Calculated properties

At the DFT (PBEsol) level, BeMgP4Si2 [I-4] shows an energy of formation of -0.35 eV per atom.
According to RPA@r2SCAN, Ir3Ru [P4/mmm] has an energy of formation of -0.03 eV per atom.
At the optB88-vdW level, FeZnZr2 [P4/mmm] (remark: doubtful: it includes the strain energy of another functional's geometry) shows an energy of formation of -0.26 eV per atom.
According to mBEEF, Fe5Ir [C2/m] (remark: doubtful: it includes the strain energy of another functional's geometry) has an energy of formation of -0.12 eV per atom.
At the DFT (PBEsol) level, Ga3IrLa [I4mm] shows an energy of formation of -0.67 eV per atom.
At the hybrid DFT (HSE06) level, VTiGe4 [C2/m] shows an energy of formation of -0.19 eV per atom.
According to mBEEF, C2Nb3P2Ta [P3m1] has an energy of formation of -0.79 eV per atom.
At the HSE06+D3(BJ) level, Pt4S5Se5Zr [P3m1] (remark: doubtful: it includes the strain energy of another functional's geometry) shows an energy of formation of -0.71 eV per atom.
At the rev-vdW-DF2 level, Cu4Al [C2/m] (remark: doubtful: it includes the strain energy of another functional's geometry) shows an energy of formation of -0.15 eV per atom.
According to MACE-MPA-0 (machine-learned potential), CsKPdBr4 [I-4m2] has an energy of formation of -1.34 eV per atom.
According to DFT (r2SCAN), As3GaIn3Sb [Cm] has an energy of formation of -0.36 eV per atom.
At the DFT (PBEsol) level, PdS8SrV2 [P-3] shows an energy of formation of -0.71 eV per atom.
According to MS-B86bl, HfS2Se2V [C2/m] (remark: doubtful: it includes the strain energy of another functional's geometry) has an energy of formation of -1.03 eV per atom.
At the r2SCAN-L level, S2Se4TiZr2 [C2/m] (remark: doubtful: it includes the strain energy of another functional's geometry) shows an energy of formation of -1.49 eV per atom.
According to r2SCAN+D3(BJ), InAlCl6 [C2] has an energy of formation of -1.64 eV per atom.
According to rSCAN, CuSb3Zr2 [P-4m2] (remark: doubtful: it includes the strain energy of another functional's geometry) has an energy of formation of -0.53 eV per atom.
According to r2SCAN+SOC, GaGeP [P3m1] has an energy of formation of -0.31 eV per atom.
At the DFT (r2SCAN) level, In2NiSc3 [P4/mmm] shows an energy of formation of -0.54 eV per atom.
According to N12, ZnInGaTe2Se2 [C2] has an energy of formation of -0.43 eV per atom.
According to rSCAN, AuInZr [Cmcm] (remark: doubtful: it includes the strain energy of another functional's geometry) has an energy of formation of -0.49 eV per atom.
According to optPBE-vdW, AgCa4Pd4Zn [C2/m] has an energy of formation of -0.70 eV per atom.
According to PET-OMAD-S (machine-learned potential), AlTa2W [Fm-3m] has an energy of formation of -0.03 eV per atom.
At the rev-vdW-DF2 level, Pb2SeSn2Te3 [R3m] shows an energy of formation of -0.40 eV per atom.
According to WC, HgGaAsS [R3m] (remark: doubtful: it includes the strain energy of another functional's geometry) has an energy of formation of -0.30 eV per atom.
According to revTPSS, Al5Rh4Ti [P4/mmm] (remark: doubtful: it includes the strain energy of another functional's geometry) has an energy of formation of -0.94 eV per atom.
At the DFT (PBEsol) level, Rb2Se2Zn [Ibam] shows an energy of formation of -1.02 eV per atom.
At the DFT-LDA level, NSeTa [R-3m] (remark: doubtful: it includes the strain energy of another functional's geometry) shows an energy of formation of -1.15 eV per atom.
According to DFT (PBEsol), K2NiF4-type Ca2SiO4 [I4/mmm] has an energy of formation of -3.03 eV per atom. Experimentally, Ca2SiO4 (β, P21/c) has a formation enthalpy of -551.5 kcal/mol (298 K).
At the r2SCAN+SOC level, Ag2Cu2Li [Cmcm] (remark: doubtful: it includes the strain energy of another functional's geometry) shows an energy of formation of -0.03 eV per atom.
At the hybrid DFT (HSE06) level, Cs3H4K [Cmmm] shows an energy of formation of -0.18 eV per atom.
According to MACE-MPA-0 (machine-learned potential), BaIrGeO6 [P312] (remark: not the ground state) has an energy of formation of -1.71 eV per atom.
According to DFT-LDA, CSc8Si5 [I-4] (remark: doubtful: it includes the strain energy of another functional's geometry) has an energy of formation of -0.65 eV per atom.